First-principles data

Task: estimate the HSE result for W_Zn with added H near the a-HfO₂/a-InGaZn₄O₇ interface (at a depth of 0.3 Å in amorphous HfO₂ from interface 1) (remark: one site in one model; one charge is only metastable; the glass itself may hold the carrier; includes a wider rearrangement of the stack; this method missed its lab check).
Answer: E(+3/+2) − EV, with EV of amorphous InGaZn₄O₇ 3.29 eV